Calculated properties

compound, space group, functional, result
Pt₅IrMg₆, P2/m, r²SCAN, dNN(Mg–Ir) 2.69 angstrom; dNN(Mg–Pt) 2.70 angstrom
Cs3CrS3, Cmce, r2SCAN+rVV10, energy separation between the spin-up and spin-down valence band maxima 1.31 eV; energy of the other spin channel's band edge above the conduction band minimum 0.79 eV
Cu₂LaSr, R3m, r2SCAN+rVV10, log-log slope of magnetic moment versus volume -2.09; bulk modulus under hydrostatic loading 27.8 GPa
BiOSe, I4/mmm, r²SCAN, cell volume per atom 21 Å^3/atom
InAu₂, I4/mmm, r²SCAN, modulus of elasticity in shear 10.8 GPa; Young's modulus E 31.1 GPa; Poisson ratio (ν) 0.45; D_calc 14.5 g/cm3; bulk modulus under hydrostatic loading 88.0 GPa; universal anisotropy 20
ZnEuCsSe₃, Cmcm, r2SCAN+rVV10, partial DOS of Eu 5d states at EF per eV and Eu atom 0.038; partial DOS of Eu 4f states at EF per eV and Eu atom 1.58; partial DOS of Zn 3d states at EF per eV and Zn atom 0.011; partial DOS of Se 4p states at EF per eV and Se atom 0.31
C₂₆H₁₈Cl₆N₂O₂, P-1, r2SCAN+rVV10, electric field gradient Vzz at O 13.5 ×10²¹ V/m²; quadrupole asymmetry parameter for oxygen 0.10; magnitude of the O quadrupole coupling constant 8.37 MHz; highest nuclear quadrupole resonance frequency of oxygen 2.51 MHz; electric field gradient Vzz at N -7.79 ×10²¹ V/m²; quadrupole asymmetry parameter for nitrogen 0.03
CeCaLi₆O₆, P-31c, r²SCAN, ΔHf -2.5 eV atom⁻¹